First-principles data

When Ca9Fe2N8 [C2/m, No. 12] is calculated with r²SCAN, the shear modulus is 36 GPa and the Young's modulus is 89 GPa.

We ran r²SCAN+rVV10 on ZnGa2TeSe3 [P1] and found that its shear modulus is 26 GPa and its Young's modulus is 66 GPa.

When Ag8Mn7ThF48 [P-1] is calculated with r²SCAN+U, the shear modulus is 12 GPa and the Young's modulus is 32 GPa.

We ran r²SCAN+D4 on (As4S6)(S8)3 [P1, No. 1] and found that its shear modulus is 2 GPa and its Young's modulus is 6 GPa.

When Ca5Al2 [Ibam] is calculated with r²SCAN, the shear modulus is 19 GPa and the Young's modulus is 47 GPa.

When CoTaO4 [I41md] is calculated with r²SCAN, the shear modulus is 119 GPa and the Young's modulus is 308 GPa.

We ran r²SCAN+U on Mn5O8 [Pmn21] and found that its shear modulus is 57 GPa and its Young's modulus is 152 GPa.

We ran r²SCAN on KNaCaLu4O8 [P21/m] and found that its shear modulus is 28 GPa and its Young's modulus is 75 GPa.

We ran r²SCAN on SmZnAsO [P4/nmm, No. 129] and found that its shear modulus is 41 GPa and its Young's modulus is 106 GPa.

Experiment gives Y2O3 (Ia-3) a shear modulus of 65.9 GPa (ceramic, dynamic elastic sphere resonance) and a Young's modulus of 170 GPa (ceramic). When bixbyite Y2O3 is calculated with r²SCAN, the shear modulus is 66 GPa and the Young's modulus is 173 GPa.

We ran r²SCAN on Mg4TiMo3O12 [Cm, No. 8] and found that its shear modulus is 80 GPa and its Young's modulus is 207 GPa.

We ran GGA-PBEsol on Mg17Ta8N24 [C2/m, No. 12] and found that its shear modulus is 90 GPa and its Young's modulus is 231 GPa.

We ran r²SCAN+rVV10 on NaCu3S2 [I-42d, No. 122] and found that its shear modulus is 15 GPa and its Young's modulus is 41 GPa.

We ran r²SCAN+rVV10 on Mg4Te3S [Pmm2] and found that its shear modulus is 15 GPa and its Young's modulus is 40 GPa.

When Tl6HgMoP8O16F16 [C2/m, No. 12] is calculated with r²SCAN+rVV10, the shear modulus is 5 GPa and the Young's modulus is 15 GPa.

When GaAl5O9 [P-3, No. 147] is calculated with r²SCAN, the shear modulus is 152 GPa and the Young's modulus is 379 GPa.